Simulation summary

PO2F (Pna21)
functional: HSE06
calculated Eg^dir: 7.73 eV
crystal density: 2.26 g/cm^3
E_hull (compound itself excluded from the hull): 10 meV/atom

CaGeN2 (I-42d)
functional: r2SCAN
crystal density: 4.45 g/cm^3
cohesion energy: 4.68 eV/atom

ZrSnO4 (P2/c)
functional: a fit to the RPA's screening (on r2SCAN's bands)
inverse range of the dielectric screening: 1.43 Å⁻¹

Ga4GeO4 (I-4), temperature: 300
functional: r2SCAN
highest principal lattice thermal conductivity (LTC) at 300 K from an r2SCAN phonon BTE calculation: 17.46 W m⁻¹ K⁻¹
directionally averaged lattice thermal conductivity κl at 300 K for a monoisotopic composition (Peierls–Boltzmann equation, r2SCAN): 17.63 W m⁻¹ K⁻¹
relative weight of four-phonon processes in the scattering of heat-conducting phonons at 300 K (r2SCAN Boltzmann transport): 5.0 %
κ-weighted median phonon MFP (r2SCAN, BTE, 300 K): 169.6 nm
BTE-calculated LTC along the a axis at 300 K using r2SCAN: 17.16 W m⁻¹ K⁻¹
lattice thermal conductivity along the b axis at 300 K (BTE, r2SCAN): 17.16 W m⁻¹ K⁻¹

CaNiGe2 (Cmcm)
functional: r2SCAN
shear modulus μ: 43 GPa
elastic modulus: 110 GPa

GeV2O6 (C2/m)
functional: r2SCAN+U
net magnetization: 0.00 μB per atom

LiSn2N3 (Cmc21)
functional: evGW0 from r2SCAN
lowest direct quasiparticle bandgap at the evGW₀ level: 2.21 eV

HfTa8Pt8AuAl9 (P31m)
functional: r2SCAN
E_f: -0.75 eV/atom

Sr5Cu2O8 (P4/mnc)
functional: r2SCANh
net magnetization: 0.00 μB per atom

LiSn2As2 (R-3m)
functional: r2SCAN
crystal density: 5.51 g/cm^3
E_hull (compound itself excluded from the hull): 7 meV/atom
cohesion energy: 3.06 eV/atom
DOS at the Fermi level: 0.32 per eV per atom

K6InO3 (C2/m)
functional: r2SCAN+rVV10
E_f: -1.05 eV/atom

ErWB4 (Pbam)
functional: HSE06
remark: 4f levels left out
calculated band gap Eg: 0.42 eV

Tl2CdSiTe4 (I-42m)
functional: r2SCAN
E_f: -0.36 eV/atom

ScRh(BO3)2 (R-3)
functional: r2SCAN, at 300 K with vibrations
r2SCAN volume at 300 K including vibrational effects: 9.63 Å3/atom

ScNbB4 (P6/mmm)
functional: r2SCAN
E_f: -0.94 eV/atom

AlB2-type VB2 (P6/mmm)
functional: r2SCAN
shear modulus μ: 257 GPa
elastic modulus: 597 GPa
lab value: Young's modulus 510 GPa

K4Pr2TeSe2S4 (P2)
functional: r2SCAN
average volume per atom: 29.9 Å3/atom

ThCu2Si2 (I4/mmm)
functional: r2SCAN, with independent particles
optical constant k of the film at 193 nm: 2.54
193 nm refractive index (RI) of the film: 1.97
thickness for OD 3 at 193 nm: 41 nm

Ba2YAlO5 (P21/m)
functional: r2SCAN
shear modulus μ: 54 GPa
elastic modulus: 133 GPa

LiIn4Se5 (I4/m)
functional: r2SCAN
shear modulus μ: 27 GPa
elastic modulus: 69 GPa

AgScO2 (P63/mmc), carriers: electrons
functional: a model fitted to full electron-phonon transport (PBEsol, on bands fitted to HSE06's)
maximum n-type power factor (direction-averaged, from a model fitted to full matrix elements): 5.8 μW/(cm K²)

In4Ge4O13F (Imm2)
functional: r2SCAN+rVV10
crystal density: 6.86 g/cm^3
cohesion energy: 4.84 eV/atom
DOS at the Fermi level: 0.07 per eV per atom

chalcopyrite CdSiP2
functional: r2SCAN
average volume per atom: 21.2 Å3/atom

Ag6GeO4(SeO4) (I41/amd)
functional: HSE06
calculated band gap Eg: 0.71 eV

MgV2Co3Sb3 (Imm2)
functional: r2SCAN
bulk elastic modulus: 144 GPa

LaNb2O6 (Pmma)
functional: r2SCAN
crystal density: 5.60 g/cm^3
E_hull (compound itself excluded from the hull): 28 meV/atom
cohesion energy: 6.93 eV/atom
DOS at the Fermi level: 0.32 per eV per atom

WSeS (P-6m2), temperature: 300
functional: Boltzmann equation in r2SCAN+rVV10
Tr(κL)/3 at 300 K from DFT (r2SCAN) and the Boltzmann transport equation: 72.77 W m⁻¹ K⁻¹
smallest eigenvalue of the κL tensor at 300 K (r2SCAN-BTE): 1.56 W m⁻¹ K⁻¹
ratio of the largest to the smallest principal lattice thermal conductivity at 300 K in r2SCAN with van der Waals interactions: 69.4
mean relative phonon linewidth at 300 K (dispersion-corrected r2SCAN): 0.2 %
coherence fraction κC/(κP + κC) at 300 K from r2SCAN BTE calculations: 0.00 %

LuScAl2O6 (Pmn21)
functional: r2SCAN
crystal density: 6.39 g/cm^3
cohesion energy: 6.84 eV/atom

Cs2LaReN4 (Pmn21)
functional: r2SCAN
E_f: -0.81 eV/atom

Na5C4S2 (P-3m1), (0001) surface, another cut
functional: r2SCAN
surface energy: 0.25 J/m^2

Zn12GaAl3Sb8Te10 (P1)
functional: r2SCAN
calculated band gap Eg: 1.28 eV

Bi2Ge4Se7 (Cm)
functional: HSE06
calculated Eg^dir: 0.81 eV